Computed values

amorphous InGaZnO4 of low density (5.53 g/cm³), O atom (bonded to 2 In, 1 Ga and 1 Zn; 2.66 Å from the defect) at interstitial H (charge -1; as H on metal; nearest metals Ga at 1.6 Å, In at 2.5 Å, In at 2.5 Å, Zn at 2.6 Å and Ga at 2.6 Å)
functional: r2SCAN meta-GGA
remark: such values missed their lab check; a learned potential made the glass; usually not the lowest form at this charge
NQCC C_Q for ¹⁷O: -1.82 MHz
quadrupolar asymmetry parameter η_Q: 0.76